First-principles data

SnBa4Te5 (space group I4) by r2SCAN+rVV10 => mean Bader charge (Ba) 1.40 e, mean Bader charge (Sn) 0.74 e, mean Bader charge (Te) -1.27 e
SnRhFeHf (space group F-43m) by DFT (r2SCAN) => mean Bader charge (Hf) 1.53 e, mean Bader charge (Fe) -0.31 e, mean Bader charge (Rh) -1.27 e, mean Bader charge (Sn) 0.04 e
ZrMnZn11 (space group C2/m) by DFT (r2SCAN) => mean Bader charge (Zr) 1.45 e, mean Bader charge (Mn) 0.28 e, mean Bader charge (Zn) -0.16 e
Cu2CsCl3 (space group Cmcm) by r2SCAN+rVV10 => mean Bader charge (Cs) 0.87 e, mean Bader charge (Cu) 0.59 e, mean Bader charge (Cl) -0.68 e
MgZrZnIn (space group Pmmm) by DFT (r2SCAN) => mean Bader charge (Mg) 1.47 e, mean Bader charge (Zr) 0.93 e, mean Bader charge (Zn) -1.09 e, mean Bader charge (In) -1.32 e
La3Co2Cu (space group P21/c) by DFT (r2SCAN) => mean Bader charge (La) 1.02 e, mean Bader charge (Co) -1.09 e, mean Bader charge (Cu) -0.86 e
Ga3Cu7Ca2 (space group P2/m) by DFT (r2SCAN) => mean Bader charge (Ca) 1.39 e, mean Bader charge (Cu) -0.32 e, mean Bader charge (Ga) -0.17 e
CsAg2GaF6 (space group R-3) by DFT (r2SCAN) => mean Bader charge (Cs) 0.92 e, mean Bader charge (Ag) 0.78 e, mean Bader charge (Ga) 2.19 e, mean Bader charge (F) -0.78 e